First-principles data

| crystal | space group | system | method | remark | calculated band gap [eV] |
|---|---|---|---|---|---|
| Mg3Y3Zn2Al | P-62m | (10-10) surface, 19.7 Å film | r²SCAN+SOC | - | 0.0 |
| TiAu3Zn3 | R-3 | (10-11) surface, 11.0 Å film | hybrid DFT (HSE06) | - | 0.0 |
| Pb3CdSeTe3(010) slab | Amm2, #38 | 22.0 Å film | DFT (r2SCAN) | doubtful: the cell's symmetry or starting geometry may have kept it from a lower structure | 0.4 |
| Hf2Nb3C2N3(100) slab | C2/m, #12 | 4.6 Å film | hybrid DFT (HSE06) | - | 0.0 |
| BaAgZn2 | R3m | (11-20) surface, 4.5 Å film | HISS | - | 0.0 |
| PbCdSnS3 | P3m1 | - | sX-LDA | - | 0.6 |
| Al5P2As2Sb(010) slab | Cm, #8 | 6.0 Å film | hybrid DFT (HSE06) | - | 0.9 |
| BaCdOPo(11-20) slab | P6_3mc, #186 | 6.7 Å film | DFT-PBEsol | - | 1.7 |
| FeCo4Pt5 | Pmmm | (110) surface, 8.6 Å film | hybrid DFT (HSE06) | - | 0.0 |
| Sc4Rh2NiGa | R-3m | (10-10) surface, 5.2 Å film | optB88-vdW | - | 0.0 |
| BaYNO | Pca2_1, #29 | - | HISS | - | 3.3 |
| La2PtSe | P63/mmc | (11-20) surface, 10.3 Å film | rev-vdW-DF2 | - | 0.0 |
| Mn2AlSi | P4/mmm, #123 | - | HISS | - | 0.0 |
| Mg4AgIn5 | - | thin (110)-oriented layer, about 9 Å thick, with Sn for the outermost In | HISS | - | 0.0 |
| CdZnS2(110) slab | Pmn2_1, #31 | 6.8 Å film | N12-SX | - | 3.0 |
| Ag7Cu3(110) slab | P4mm, #99 | 8.0 Å film | hybrid DFT (HSE06) | - | 0.0 |
| CsCaBr3(100) slab | Cmcm, #63 | 6.4 Å film | HSE12s | - | 4.2 |
| ScCuSe2 | C2/m | (110) surface, 11.1 Å film | HSE12s | - | 2.1 |
| SrMg3La2 | P4/mmm, #123 | - | DFT (r2SCAN) | - | 0.0 |
| Sc5Co4Cu(101) slab | P4/mmm, #123 | 12.0 Å film | r²SCAN+rVV10 | - | 0.0 |
| ScIBr | P21/m | sheet, 2 layers | DFT (LDA) | - | 0.0 |
| Y4BSe2S | Cmmm, #65 | - | HSEsol | - | 0.0 |
| Sc2Ni3Si | P6_3/mmc, #194 | - | hybrid DFT (HSE06) | - | 0.0 |
| BaSrAg6In | P3m1, #156 | - | OFR2 | - | 0.0 |
| HfMnIrRh(110) slab | F-43m, #216 | 8.9 Å film | PBEsol+DMFT | - | 0.0 |
| TiTa(100) slab | P4/nmm, #129 | 8.2 Å film | DFT (LDA) | - | 0.0 |
| MoNi2Si3 | R3m, #160 | - | SCAN | - | 0.0 |
| ZrCd(101) slab | P4/nmm, #129 | 8.7 Å film | HISS | - | 0.0 |
| Mg3S2Se(010) slab | Cc, #9 | 18.3 Å film | HISS | - | 4.4 |
| rocksalt SnAs | - | - | DFT (r2SCAN) | - | 0.0 |
| Sc5Bi4Se | - | thin (001)-oriented layer, about 15 Å thick (on the ordered crystal's own axes), with Sb for the outermost Bi | DFT (r2SCAN) | - | 0.0 |
| CaVGe3 | P63/mmc | - | v2-sregTM | - | 0.0 |